Relaxed structures from a DFT study of a regular O atom near the interface of HfO2 on Si(001)

They can include metastable forms and reference structures, such as a clean host or a free molecule. Learned potentials proposed many of the starting structures, and made any amorphous part.

A reaction's end (H5Hf39O90Si104, charge +1), relaxed in r2SCAN:
238
Lattice="10.8885 0 0 0 10.8885 0 -0.3885 -0.5417 31.6355" pbc="T T T"
O 1.319 9.333 0.156
O 1.196 4.135 0.263
Si 7.637 8.363 0.373
Si 0.157 10.47 0.406
Si 5.354 10.693 0.421
Si 2.409 3.058 0.527
Si 10.874 5.174 0.65
Si 7.444 3.163 0.719
Si 5.825 4.957 0.722
Si 2.386 8.203 0.672
Si 1.241 1.3 1.668
Si 9.322 9.458 1.683
Si 6.537 1.318 1.824
Si 9.305 4.004 1.908
Si 3.974 4.085 1.919
Si 6.698 6.777 1.886
Si 3.925 9.479 1.865
Si 1.144 6.73 1.961
Si 8.011 -0.039 3.093
Si 10.727 2.583 3.128
Si 2.552 -0.004 3.159
Si 5.281 8.105 3.212
Si 10.626 8.133 3.185
Si 5.219 2.635 3.265
Si 2.587 5.423 3.26
Si 8.055 5.45 3.277
Si 9.355 1.282 4.52
Si 1.19 3.995 4.512
Si 6.631 4.041 4.549
Si 1.157 9.503 4.498
Si 6.665 9.496 4.509
Si 3.877 1.293 4.609
Si 3.914 6.784 4.606
Si 9.384 6.782 4.636
Si 5.29 -0.065 5.899
Si 10.699 -0.059 5.899
Si 2.525 2.672 5.929
Si 8.005 2.666 5.881
Si 5.273 5.392 5.925
Si 10.759 5.377 5.907
Si 2.517 8.148 5.896
Si 7.986 8.146 5.922
Si 9.367 4.027 7.241
Si 3.907 9.479 7.25
Si 1.162 1.307 7.262
Si 6.642 1.308 7.262
Si 3.906 4.031 7.282
Si 1.204 6.753 7.28
Si 6.632 6.771 7.263
Si 9.353 9.48 7.288
Si 2.546 -0.048 8.594
Si 7.99 -0.05 8.643
Si 5.274 2.661 8.627
Si 10.71 2.676 8.616
Si 2.564 5.397 8.649
Si 8.012 5.404 8.583
Si 5.251 8.109 8.612
Si 10.712 8.108 8.634
Si 6.655 4.058 9.942
Si 3.884 1.297 9.976
Si 9.364 1.322 9.982
Si 1.188 4.02 9.987
Si 9.351 6.734 9.987
Si 3.928 6.757 10.009
Si 1.209 9.479 9.965
Si 6.6 9.464 9.981
Si 5.22 -0.073 11.338
Si -0.137 -0.034 11.316
Si 8.015 2.722 11.304
Si 5.302 5.376 11.339
Si 10.739 5.393 11.347
Si 2.557 8.128 11.343
Si 7.946 8.072 11.324
Si 2.533 2.648 11.356
Si 6.59 1.377 12.578
Si 9.347 9.469 12.567
Si 3.919 4.02 12.674
Si 9.403 4.022 12.715
Si 1.224 6.755 12.699
Si 1.195 1.296 12.766
Si 6.618 6.711 12.76
Si 3.881 9.46 12.763
Si 7.977 0.007 13.8
Si 10.675 8.128 13.95
Si 5.218 2.624 14.047
Si -0.13 2.699 14.134
Si 2.61 5.374 14.055
Si 8.072 5.382 14.093
Si 5.238 8.075 14.116
Si 2.539 -0.06 14.168
Si 6.68 9.57 15.169
Si 9.259 1.274 15.275
Si 6.787 3.824 15.322
Si 9.455 6.755 15.419
Si 1.103 9.411 15.417
Si 3.951 1.273 15.546
Si 1.279 4.071 15.491
Si 3.836 6.763 15.555
H 6.111 4.866 16.322
Si 8.093 8.32 16.474
Si 10.327 10.579 16.57
Si 5.541 -0.027 16.749
Si 0.317 5.84 16.72
Si 1.937 7.616 16.655
Si 7.718 2.233 16.775
Si 2.869 2.926 16.842
Si 4.849 5.394 17.223
O 9.179 9.465 17.209
O 6.632 1.101 17.311
O 6.963 7.636 17.384
O 4.006 4.011 17.463
H 8.351 2.882 17.946
O 10.582 0.43 18.017
O 4.987 9.907 17.971
H 2.205 8.018 18.054
O 2.317 2.293 18.231
O -0.031 5.4 18.23
O 5.54 5.852 18.587
Hf 5.957 8.057 19.096
Hf 9.238 10.251 19.323
O 7.718 9.014 19.426
Hf 0.995 1.426 19.478
O 1.66 10.315 19.546
O 3.879 7.934 19.61
Hf 3.658 10.038 19.726
O 10.564 2.857 19.788
O 8.089 0.923 19.886
O 8.56 6.157 19.856
O 4.361 1.085 19.953
O 5.995 3.067 20.038
Hf 10.105 4.875 19.995
Hf 3.981 3.182 20.308
O 10.115 8.758 20.315
O 2.509 4.574 20.498
Hf 6.843 4.968 20.533
O 5.486 9.728 20.627
O 8.517 3.796 20.716
O 10.486 0.396 20.792
Hf 6.267 0.864 20.807
O 6.517 7.147 20.774
O 2.102 1.997 21.074
O 4.829 5.078 21.13
Hf 3.335 6.641 21.173
Hf 8.387 7.879 21.194
Hf 9.208 2.017 21.415
O 0.358 5.306 21.549
Hf 0.855 9.602 21.497
O 1.523 7.67 21.601
O 2.946 10.093 21.646
O 7.611 9.944 21.898
O 7.299 1.947 22.206
O 4.076 2.88 22.3
Hf 1.656 3.839 22.306
O 9.141 6.374 22.422
O 4.417 7.694 22.36
O 6.92 4.944 22.55
O -0.219 2.851 22.568
O 5.236 0.46 22.667
Hf 3.191 0.872 22.787
Hf 5.698 9.132 22.797
O 10.182 8.767 22.859
O 3.028 5.456 22.959
Hf 0.162 6.793 23.019
O 1.083 -0.208 23.269
Hf 5.018 4.561 23.286
O 7.431 8 23.256
O 9.237 0.796 23.4
O 2.039 2.291 23.695
Hf 8.624 9.79 23.741
Hf 0.212 1.509 24.112
Hf 6.775 1.513 24.127
O 0.857 5.068 24.075
Hf 7.857 6.045 24.051
O 1.633 7.759 24.361
O 3.3 -0.235 24.519
O 5.994 3.276 24.458
O 5.746 6.032 24.535
O 6.688 10.379 24.458
O 4.974 8.621 24.777
O 9.934 6.687 24.852
Hf 2.612 6.026 24.979
O 3.677 4.28 25.116
O 8.554 4.451 25.235
Hf 1.656 9.597 25.303
O 5.121 1.355 25.607
O 0.262 2.891 25.559
O 8.882 9.647 25.721
O 0.725 0.425 25.809
O 8.006 1.541 25.773
Hf 10.523 4.831 25.792
O 7.66 7.085 25.86
Hf 4.78 10.298 25.933
Hf 5.682 7.286 26.127
Hf 4.398 3.024 26.432
O 3.665 6.867 26.504
O 1.415 5.694 26.572
Hf 9.418 7.799 26.599
O 0.357 8.731 26.755
O 3.052 9.515 26.813
Hf 7.807 3.314 26.866
O 5.953 4.223 26.916
O 6.232 9.222 27.071
Hf 8.02 -0.112 27.331
Hf 0.489 1.853 27.382
O 2.52 2.723 27.355
O 9.784 3.409 27.373
O 9.896 6.018 27.527
O 9.825 0.527 27.884
O 4.5 0.343 27.962
O 7.093 1.718 28.022
O 6.132 6.756 28.127
Hf 2.358 6.706 28.152
O 8.903 8.929 28.232
O 1.44 0.25 28.567
O 3.692 5.312 28.688
Hf -0.063 9.751 28.712
O 4.746 2.973 28.77
O 7.838 4.339 28.76
Hf 3.127 9.96 28.848
Hf 5.874 4.915 28.9
Hf 10.105 4.652 29.037
O 1.642 8.496 29.028
O 0.545 3.005 29.105
O 6.94 -0.422 29.21
Hf 2.521 3.647 29.168
O 1.215 5.399 29.2
O 4.364 8.435 29.231
Hf 6.354 8.5 29.199
Hf 5.645 1.189 29.298
O 7.486 7.345 30.48
O 10.206 10.259 30.531
O 4.414 -0.048 30.644
O 2.792 2.425 30.733
O 5.35 4.865 30.808
H 7.261 2.29 30.871
O 9.773 5.13 30.928
H 2.65 6.985 31.15
O 6.081 9.001 31.563

A reaction's end (H5Hf39O90Si104, charge +1), relaxed in r2SCAN:
238
Lattice="10.8885 0 0 0 10.8885 0 -0.3885 -0.5417 31.6355" pbc="T T T"
O 1.312 9.353 0.152
O 1.185 4.154 0.257
Si 7.638 8.38 0.392
Si 0.146 10.485 0.406
Si 5.351 10.704 0.417
Si 2.391 3.073 0.54
Si 10.856 5.19 0.636
Si 7.427 3.18 0.725
Si 5.813 4.976 0.726
Si 2.375 8.22 0.676
Si 1.22 1.319 1.675
Si 9.314 9.484 1.697
Si 6.519 1.337 1.828
Si 9.29 4.028 1.909
Si 3.957 4.11 1.922
Si 6.681 6.798 1.894
Si 3.913 9.501 1.864
Si 1.121 6.75 1.955
Si 7.996 -0.013 3.102
Si 10.708 2.608 3.134
Si 2.539 0.019 3.163
Si 5.265 8.13 3.218
Si 10.615 8.154 3.194
Si 5.202 2.66 3.27
Si 2.567 5.449 3.26
Si 8.039 5.472 3.284
Si 9.336 1.312 4.529
Si 1.171 4.023 4.516
Si 1.142 9.529 4.507
Si 6.647 9.523 4.516
Si 3.858 1.321 4.615
Si 6.611 4.068 4.56
Si 3.892 6.813 4.609
Si 9.366 6.809 4.644
Si 5.273 -0.034 5.906
Si 10.681 -0.03 5.907
Si 2.505 2.702 5.935
Si 7.987 2.696 5.893
Si 5.25 5.424 5.934
Si 10.741 5.405 5.916
Si 2.501 8.177 5.907
Si 7.968 8.175 5.929
Si 1.143 1.34 7.271
Si 6.62 1.34 7.273
Si 3.876 4.067 7.292
Si 9.348 4.06 7.253
Si 1.183 6.783 7.291
Si 6.612 6.805 7.272
Si 3.89 9.51 7.259
Si 9.331 9.514 7.297
Si 2.528 -0.013 8.601
Si 5.25 2.701 8.632
Si 10.691 2.71 8.629
Si 7.992 5.439 8.594
Si 5.235 8.146 8.626
Si 10.689 8.14 8.641
Si 7.97 -0.015 8.657
Si 2.534 5.431 8.67
Si 6.63 4.096 9.949
Si 3.862 1.34 9.981
Si 9.342 1.363 9.996
Si 1.151 4.059 10.017
Si 3.912 6.791 10.019
Si 9.328 6.772 10.001
Si 1.186 9.514 9.967
Si 6.58 9.505 10.002
Si 10.732 0 11.321
Si 7.987 2.764 11.314
Si 7.924 8.105 11.344
Si 2.537 8.167 11.342
Si 5.206 -0.01 11.351
Si 2.516 2.688 11.369
Si 5.285 5.414 11.356
Si 10.686 5.426 11.384
Si 6.571 1.437 12.608
Si 9.328 9.508 12.58
Si 3.915 4.044 12.692
Si 1.209 6.788 12.696
Si 3.856 9.518 12.75
Si 1.165 1.339 12.768
Si 9.308 4.083 12.765
Si 6.599 6.748 12.788
Si 7.965 0.058 13.813
Si 10.667 8.159 13.945
Si 2.616 5.423 14.05
Si 5.259 2.717 14.1
Si 10.695 2.733 14.112
Si 5.203 8.133 14.095
Si 2.519 -0.012 14.167
Si 7.956 5.393 14.208
Si 6.661 9.607 15.162
Si 9.204 1.35 15.305
Si 1.225 4.111 15.431
Si 9.445 6.782 15.409
Si 1.097 9.443 15.409
Si 3.986 1.304 15.522
Si 6.552 4.026 15.619
Si 3.876 6.791 15.551
Si 8.105 8.361 16.441
Si 10.325 -0.25 16.544
Si 1.956 7.643 16.64
Si 2.755 2.881 16.742
Si 0.318 5.876 16.707
Si 5.552 -0.006 16.778
Si 7.66 2.317 16.818
Si 5.135 5.369 17.02
O 9.18 9.511 17.189
O 6.635 1.114 17.346
O 7.002 7.662 17.37
O 3.776 4.204 17.503
O 10.617 0.438 18.015
H 8.382 2.868 17.989
H 2.183 8.046 18.046
O 5.01 9.904 18.002
O 2.279 2.241 18.147
H 3.222 4.615 18.208
O 0.029 5.396 18.225
O 5.565 5.877 18.5
Hf 5.957 8.004 19.064
Hf 9.28 10.228 19.284
O 7.707 9.045 19.435
Hf 1.028 1.403 19.482
O 1.697 10.295 19.547
O 3.875 7.883 19.613
O 6.012 3.28 19.744
Hf 3.682 9.993 19.738
O 10.619 2.854 19.811
O 8.61 6.17 19.82
O 8.145 0.9 19.879
O 4.521 1.012 20.028
Hf 10.138 4.867 19.974
O 10.139 8.734 20.283
Hf 4.154 3.123 20.39
O 2.625 4.494 20.392
Hf 6.873 4.974 20.493
O 8.548 3.796 20.712
O 6.548 7.114 20.749
O 5.461 9.562 20.685
O 10.517 0.377 20.781
Hf 6.391 0.544 20.857
O 2.184 1.953 21.066
O 4.886 5.048 21.199
Hf 3.353 6.577 21.169
Hf 8.427 7.843 21.159
Hf 9.212 2.009 21.393
O 0.445 5.281 21.498
Hf 0.873 9.575 21.492
O 1.552 7.642 21.599
O 2.96 10.056 21.654
O 7.595 9.932 21.902
O 7.269 1.882 22.145
Hf 1.674 3.777 22.25
O 4.236 2.78 22.357
O 9.189 6.336 22.384
O 4.413 7.599 22.397
O 6.975 4.914 22.548
O -0.196 2.82 22.556
O 5.272 0.321 22.712
Hf 3.238 0.816 22.799
O 10.19 8.736 22.827
O 3.039 5.349 22.938
Hf 5.691 9.018 22.858
Hf 0.198 6.758 23.006
O 7.471 7.968 23.237
O 1.094 -0.249 23.266
Hf 5.093 4.511 23.32
O 9.241 0.774 23.373
O 2.068 2.26 23.66
Hf 8.646 9.762 23.748
O 0.866 5.026 24.049
Hf 7.895 6.017 24.031
Hf 0.238 1.473 24.093
Hf 6.777 1.466 24.095
O 1.661 7.708 24.357
O 3.304 -0.288 24.528
O 6.162 3.274 24.493
O 5.776 6.015 24.534
O 6.735 10.329 24.514
O 9.957 6.664 24.831
O 4.981 8.584 24.797
Hf 2.636 5.958 24.959
O 3.732 4.22 25.124
O 8.588 4.436 25.207
Hf 1.67 9.547 25.315
O 5.096 1.347 25.543
O 0.293 2.85 25.546
O 8.03 1.495 25.74
O 8.956 9.615 25.706
O 0.734 0.382 25.798
Hf 10.543 4.786 25.773
O 7.679 7.064 25.849
Hf 4.799 10.282 25.937
Hf 5.702 7.245 26.151
Hf 4.384 2.968 26.482
O 1.434 5.639 26.546
O 3.676 6.819 26.489
Hf 9.442 7.756 26.593
Hf 7.782 3.287 26.789
O 0.394 8.668 26.77
O 3.076 9.478 26.816
O 5.929 4.206 26.919
O 6.252 9.196 27.069
Hf 8.029 -0.138 27.295
O 9.763 3.356 27.336
Hf 0.48 1.814 27.375
O 2.51 2.695 27.371
O 9.908 5.971 27.502
O 4.505 0.343 27.937
O 9.827 0.486 27.875
O 7.069 1.691 27.958
Hf 2.343 6.67 28.131
O 6.151 6.735 28.14
O 8.912 8.89 28.217
O 1.442 0.217 28.558
O 7.838 4.306 28.725
O 3.679 5.29 28.691
Hf -0.056 9.718 28.723
O 4.747 2.951 28.784
Hf 3.143 9.935 28.847
Hf 5.878 4.888 28.899
Hf 10.065 4.603 29.013
O 1.666 8.471 29.034
O 0.518 2.973 29.093
O 6.966 -0.428 29.195
Hf 2.491 3.634 29.18
O 1.195 5.371 29.175
O 4.406 8.445 29.237
Hf 6.393 8.491 29.206
Hf 5.663 1.17 29.287
O 7.51 7.357 30.504
O 10.196 10.257 30.525
O 4.422 -0.043 30.628
O 2.77 2.423 30.744
O 5.359 4.873 30.805
H 7.235 2.305 30.872
O 9.758 5.116 30.9
H 2.64 7 31.157
O 6.087 9.018 31.564

A reaction's end (H5Hf39O90Si104, charge +1), relaxed in HSE06:
238
Lattice="10.8885 0 0 0 10.8885 0 -0.3885 -0.5417 31.6355" pbc="T T T"
O 1.315 9.35 0.185
O 1.177 4.135 0.302
Si 7.629 8.384 0.401
Si 0.153 10.487 0.413
Si 5.352 10.705 0.438
Si 2.398 3.072 0.555
Si 5.821 4.969 0.742
Si 10.864 5.186 0.664
Si 2.376 8.222 0.706
Si 7.432 3.18 0.763
Si 1.226 1.316 1.687
Si 9.315 9.483 1.698
Si 6.52 1.333 1.851
Si 9.293 4.029 1.932
Si 3.962 4.106 1.937
Si 6.682 6.797 1.904
Si 3.914 9.504 1.886
Si 1.126 6.745 1.979
Si 8 -0.019 3.109
Si 10.714 2.603 3.143
Si 2.537 0.018 3.177
Si 5.266 8.126 3.227
Si 10.609 8.152 3.199
Si 5.201 2.655 3.281
Si 2.573 5.442 3.273
Si 8.038 5.473 3.294
Si 9.338 1.306 4.531
Si 1.175 4.016 4.521
Si 1.139 9.523 4.508
Si 6.649 9.517 4.518
Si 3.857 1.317 4.625
Si 6.612 4.063 4.56
Si 3.895 6.809 4.614
Si 9.365 6.807 4.65
Si 5.274 -0.042 5.904
Si 10.679 -0.037 5.905
Si 2.505 2.697 5.939
Si 7.986 2.689 5.887
Si 5.25 5.417 5.93
Si 10.741 5.399 5.912
Si 2.498 8.169 5.902
Si 7.966 8.17 5.931
Si 9.347 4.05 7.243
Si 3.888 9.501 7.248
Si 1.139 1.332 7.265
Si 6.622 1.333 7.264
Si 3.88 4.061 7.286
Si 1.182 6.776 7.283
Si 6.608 6.795 7.265
Si 9.329 9.508 7.293
Si 2.525 -0.025 8.584
Si 7.968 -0.021 8.647
Si 5.255 2.694 8.62
Si 10.685 2.699 8.619
Si 7.988 5.426 8.577
Si 5.228 8.135 8.612
Si 10.687 8.132 8.628
Si 2.532 5.421 8.656
Si 6.638 4.082 9.939
Si 3.859 1.331 9.952
Si 9.337 1.353 9.988
Si 1.15 4.046 9.995
Si 3.906 6.779 10.002
Si 9.324 6.758 9.975
Si 1.181 9.508 9.951
Si 6.574 9.493 9.978
Si 5.203 -0.016 11.314
Si 10.728 -0.009 11.308
Si 2.509 2.666 11.338
Si 7.992 2.753 11.313
Si 5.281 5.399 11.327
Si 7.924 8.094 11.309
Si 2.527 8.153 11.317
Si 10.677 5.407 11.352
Si 6.563 1.417 12.583
Si 3.918 4.013 12.647
Si 9.322 9.49 12.552
Si 6.606 6.73 12.743
Si 1.178 6.783 12.661
Si 3.836 9.527 12.702
Si 1.16 1.332 12.752
Si 9.336 4.063 12.758
Si 7.963 0.038 13.78
Si 10.64 8.141 13.933
Si 2.562 5.36 13.969
Si 5.233 8.166 14.009
Si 2.503 -0.028 14.143
Si -0.154 2.733 14.132
Si 5.223 2.668 14.068
Si 7.983 5.4 14.162
Si 6.661 9.604 15.146
Si 9.228 1.31 15.264
Si 3.7 6.919 15.297
Si 9.427 6.777 15.414
Si 1.055 9.447 15.381
Si 3.933 1.287 15.507
Si 6.614 3.962 15.493
Si 1.281 4.101 15.48
H 4.608 6.209 16.417
Si 8.061 8.342 16.454
Si 1.901 7.654 16.607
Si 10.284 10.603 16.553
Si 5.514 -0.004 16.728
Si 7.677 2.268 16.737
Si 0.303 5.86 16.703
Si 2.871 2.925 16.824
Si 5.325 4.917 17.211
O 9.14 9.49 17.189
O 6.601 1.125 17.275
O 6.921 7.668 17.358
O 4.018 3.973 17.489
H 8.345 2.849 17.925
O 4.969 9.93 17.948
O 10.586 0.406 18.01
H 2.343 8.028 17.966
O 2.284 2.269 18.181
O -0.015 5.402 18.21
O 5.85 5.568 18.562
Hf 5.999 8.055 19.11
Hf 9.259 10.232 19.324
O 7.757 8.975 19.431
Hf 1.018 1.395 19.465
O 1.685 10.289 19.536
O 3.933 7.881 19.577
Hf 3.684 10.014 19.717
O 10.591 2.825 19.787
O 8.107 0.886 19.899
O 8.622 6.133 19.889
O 4.354 1.06 19.96
Hf 10.148 4.841 19.981
O 6.008 2.989 20.089
Hf 3.988 3.16 20.325
O 10.139 8.741 20.316
O 2.526 4.559 20.515
Hf 6.88 4.932 20.513
O 5.522 9.71 20.593
O 8.549 3.763 20.692
O 6.555 7.1 20.748
O 10.513 0.372 20.78
Hf 6.277 0.875 20.807
O 2.126 1.988 21.059
O 4.855 5.047 21.107
Hf 3.362 6.614 21.17
Hf 8.423 7.84 21.199
Hf 9.237 1.99 21.41
Hf 0.877 9.572 21.491
O 0.373 5.278 21.555
O 1.548 7.642 21.595
O 2.964 10.067 21.633
O 7.633 9.894 21.904
O 7.338 1.912 22.222
O 4.078 2.868 22.311
Hf 1.676 3.818 22.318
O 4.454 7.678 22.334
O 9.168 6.353 22.448
O -0.196 2.822 22.568
O 6.937 4.925 22.552
O 5.252 0.437 22.653
Hf 3.202 0.841 22.779
Hf 5.728 9.113 22.797
O 10.21 8.739 22.855
O 3.062 5.448 22.959
Hf 0.187 6.769 23.025
O 1.115 -0.232 23.262
Hf 5.044 4.545 23.28
O 7.452 7.966 23.258
O 9.279 0.756 23.396
O 2.056 2.259 23.687
Hf 8.644 9.761 23.736
Hf 0.235 1.482 24.11
Hf 6.785 1.49 24.136
O 0.892 5.048 24.079
Hf 7.877 6.014 24.057
O 1.654 7.736 24.363
O 6.712 10.358 24.442
O 3.328 -0.266 24.512
O 5.987 3.247 24.461
O 5.771 6.004 24.544
O 5.01 8.595 24.776
O 9.964 6.656 24.863
Hf 2.638 6.008 24.981
O 3.696 4.266 25.113
O 8.581 4.425 25.249
Hf 1.68 9.577 25.3
O 5.143 1.323 25.616
O 0.28 2.864 25.56
O 8.894 9.615 25.72
O 0.757 0.407 25.804
O 8.016 1.518 25.775
Hf 10.55 4.807 25.798
O 7.687 7.056 25.866
Hf 4.799 10.268 25.932
Hf 5.713 7.26 26.133
Hf 4.424 3.006 26.417
O 3.69 6.85 26.506
O 1.444 5.678 26.574
Hf 9.448 7.775 26.597
O 0.376 8.722 26.75
O 3.073 9.5 26.809
Hf 7.84 3.288 26.884
O 5.98 4.181 26.931
O 6.249 9.189 27.073
Hf 8.052 -0.141 27.336
Hf 0.523 1.831 27.38
O 2.554 2.699 27.357
O 9.819 3.394 27.379
O 9.931 5.996 27.533
O 9.858 0.504 27.876
O 4.533 0.306 27.967
O 7.135 1.686 28.036
O 6.152 6.727 28.138
Hf 2.388 6.678 28.153
O 8.941 8.913 28.228
O 1.466 0.226 28.567
O 3.722 5.28 28.684
Hf -0.038 9.733 28.716
O 4.773 2.939 28.789
O 7.862 4.314 28.763
Hf 3.148 9.939 28.841
Hf 5.894 4.88 28.912
Hf 10.142 4.633 29.043
O 1.665 8.473 29.019
O 0.578 2.986 29.099
O 6.964 -0.457 29.207
Hf 2.551 3.621 29.173
O 1.253 5.371 29.205
O 4.376 8.416 29.238
Hf 6.361 8.476 29.203
Hf 5.678 1.156 29.296
O 7.482 7.362 30.515
O 10.225 10.261 30.533
O 4.434 -0.05 30.649
O 2.784 2.438 30.769
O 5.371 4.848 30.82
H 7.255 2.303 30.918
O 9.792 5.125 30.926
H 2.642 7.003 31.19
O 6.077 9.014 31.598

A reaction's end (H5Hf39O90Si104, charge +1), relaxed in HSE06:
238
Lattice="10.8885 0 0 0 10.8885 0 -0.3885 -0.5417 31.6355" pbc="T T T"
O 1.313 9.358 0.184
O 1.175 4.146 0.294
Si 7.632 8.39 0.413
Si 0.148 10.49 0.419
Si 5.353 10.709 0.437
Si 2.388 3.076 0.562
Si 5.814 4.974 0.749
Si 10.854 5.19 0.653
Si 2.371 8.227 0.709
Si 7.423 3.184 0.768
Si 1.217 1.322 1.693
Si 9.312 9.491 1.71
Si 6.514 1.337 1.856
Si 9.288 4.036 1.931
Si 3.954 4.112 1.941
Si 6.675 6.804 1.909
Si 3.911 9.51 1.886
Si 1.115 6.751 1.975
Si 7.994 -0.011 3.118
Si 10.705 2.611 3.148
Si 2.534 0.025 3.18
Si 5.261 8.134 3.233
Si 10.606 8.158 3.206
Si 5.195 2.662 3.287
Si 2.563 5.451 3.275
Si 8.033 5.479 3.297
Si 9.331 1.316 4.54
Si 1.167 4.025 4.526
Si 1.136 9.531 4.515
Si 6.643 9.525 4.526
Si 3.851 1.325 4.63
Si 6.605 4.072 4.566
Si 3.886 6.817 4.619
Si 9.359 6.814 4.655
Si 5.268 -0.033 5.912
Si 10.676 -0.028 5.912
Si 2.498 2.706 5.943
Si 7.979 2.699 5.897
Si 5.243 5.426 5.938
Si 10.735 5.407 5.919
Si 2.493 8.179 5.912
Si 7.961 8.178 5.938
Si 1.135 1.342 7.273
Si 6.614 1.343 7.273
Si 3.87 4.07 7.294
Si 9.341 4.063 7.252
Si 1.176 6.785 7.291
Si 6.604 6.806 7.273
Si 3.883 9.512 7.259
Si 9.324 9.518 7.299
Si 2.521 -0.012 8.596
Si 5.243 2.702 8.628
Si 10.682 2.711 8.625
Si 7.983 5.44 8.589
Si 5.226 8.147 8.622
Si 10.681 8.141 8.637
Si 7.962 -0.012 8.654
Si 2.526 5.432 8.667
Si 6.621 4.097 9.941
Si 3.854 1.34 9.971
Si 9.333 1.365 9.99
Si 1.141 4.06 10.008
Si 3.903 6.792 10.011
Si 9.318 6.774 9.991
Si 1.177 9.515 9.958
Si 6.57 9.507 9.993
Si 5.197 -0.009 11.338
Si 10.721 0 11.309
Si 7.977 2.765 11.303
Si 5.276 5.415 11.342
Si 7.915 8.107 11.329
Si 2.528 8.168 11.328
Si 2.505 2.685 11.352
Si 10.674 5.425 11.369
Si 6.562 1.437 12.592
Si 9.316 9.508 12.564
Si 3.903 4.04 12.668
Si 9.298 4.084 12.749
Si 1.196 6.788 12.674
Si 3.846 9.52 12.732
Si 1.154 1.339 12.752
Si 6.591 6.75 12.769
Si 7.954 0.056 13.796
Si 10.656 8.158 13.924
Si 2.599 5.419 14.015
Si 2.507 -0.014 14.146
Si 5.246 2.717 14.075
Si 10.683 2.732 14.092
Si 5.193 8.135 14.069
Si 7.947 5.397 14.185
Si 6.648 9.606 15.145
Si 9.195 1.348 15.284
Si 1.212 4.114 15.4
Si 9.435 6.786 15.386
Si 1.083 9.441 15.384
Si 3.975 1.302 15.493
Si 3.856 6.785 15.502
Si 6.538 4.031 15.584
Si 8.1 8.369 16.422
Si 10.314 -0.252 16.53
Si 1.947 7.635 16.601
Si 2.74 2.881 16.707
Si 0.306 5.874 16.68
Si 5.538 -0.002 16.756
Si 7.644 2.322 16.779
Si 5.111 5.377 16.974
O 9.172 9.514 17.173
O 6.617 1.125 17.304
O 7.004 7.68 17.36
O 3.763 4.202 17.454
O 10.618 0.423 18.001
H 8.358 2.867 17.956
H 2.21 8.03 18.003
O 5.001 9.922 17.99
O 2.257 2.242 18.106
H 3.219 4.609 18.16
O 0.014 5.392 18.194
O 5.519 5.906 18.444
Hf 5.957 8.001 19.052
Hf 9.283 10.222 19.276
O 7.718 9.03 19.439
Hf 1.036 1.401 19.465
O 1.71 10.303 19.54
O 3.876 7.9 19.614
Hf 3.695 10.003 19.74
O 10.621 2.844 19.802
O 6.016 3.303 19.755
O 8.624 6.157 19.839
O 8.147 0.884 19.887
O 4.536 1.023 20.045
Hf 10.15 4.855 19.956
O 10.138 8.739 20.289
Hf 4.164 3.138 20.403
O 2.637 4.508 20.406
Hf 6.893 4.967 20.527
O 8.567 3.789 20.717
O 6.555 7.096 20.724
O 5.473 9.565 20.679
O 10.528 0.375 20.763
Hf 6.397 0.54 20.875
O 2.194 1.969 21.047
O 4.895 5.054 21.214
Hf 3.364 6.586 21.173
Hf 8.425 7.839 21.155
Hf 9.225 2 21.39
O 0.438 5.278 21.494
Hf 0.877 9.577 21.487
O 1.554 7.643 21.601
O 2.96 10.063 21.647
O 7.592 9.927 21.913
O 7.287 1.869 22.163
Hf 1.677 3.784 22.249
O 4.233 2.789 22.363
O 9.188 6.347 22.399
O 4.424 7.606 22.398
O -0.185 2.813 22.549
O 6.981 4.904 22.57
O 5.271 0.323 22.718
Hf 3.235 0.817 22.796
O 10.2 8.741 22.831
O 3.04 5.363 22.942
Hf 5.695 9.025 22.871
Hf 0.197 6.761 23.005
O 7.471 7.967 23.234
O 1.111 -0.241 23.26
Hf 5.088 4.521 23.33
O 9.268 0.761 23.374
O 2.072 2.263 23.65
Hf 8.649 9.76 23.749
Hf 7.902 6.019 24.046
Hf 0.248 1.475 24.09
Hf 6.766 1.467 24.111
O 0.871 5.035 24.052
O 1.658 7.713 24.361
O 3.317 -0.29 24.528
O 6.12 3.264 24.506
O 5.793 6.014 24.546
O 6.74 10.331 24.507
O 9.96 6.657 24.839
O 4.995 8.58 24.81
Hf 2.631 5.969 24.962
O 3.734 4.241 25.125
O 8.592 4.433 25.227
Hf 1.678 9.554 25.314
O 0.296 2.849 25.548
O 5.102 1.336 25.57
O 8.021 1.495 25.749
O 8.951 9.609 25.708
O 0.749 0.389 25.793
Hf 10.549 4.786 25.78
O 7.689 7.068 25.857
Hf 4.801 10.273 25.948
Hf 5.714 7.24 26.164
Hf 4.402 2.982 26.47
O 3.68 6.821 26.492
O 1.44 5.646 26.551
Hf 9.456 7.758 26.595
Hf 7.805 3.281 26.82
O 0.394 8.684 26.767
O 3.079 9.485 26.818
O 5.951 4.193 26.938
O 6.253 9.182 27.079
Hf 8.047 -0.145 27.308
O 9.787 3.365 27.346
Hf 0.502 1.814 27.373
O 2.532 2.693 27.372
O 9.923 5.972 27.51
O 9.847 0.486 27.874
O 4.525 0.318 27.955
O 7.102 1.68 27.986
Hf 2.362 6.66 28.137
O 6.156 6.724 28.155
O 8.935 8.897 28.218
O 1.455 0.213 28.56
O 7.853 4.299 28.736
O 3.698 5.275 28.692
Hf -0.044 9.721 28.727
O 4.763 2.935 28.79
Hf 3.149 9.93 28.849
Hf 5.887 4.873 28.917
Hf 10.092 4.604 29.023
O 1.674 8.463 29.026
O 0.541 2.973 29.089
O 6.975 -0.445 29.198
Hf 2.511 3.623 29.186
O 1.22 5.36 29.182
O 4.403 8.437 29.246
Hf 6.385 8.484 29.216
Hf 5.681 1.155 29.293
O 7.499 7.368 30.527
O 10.217 10.255 30.534
O 4.439 -0.042 30.644
O 2.764 2.434 30.768
O 5.371 4.845 30.823
H 7.233 2.307 30.917
O 9.778 5.109 30.909
H 2.635 7.006 31.192
O 6.085 9.024 31.592
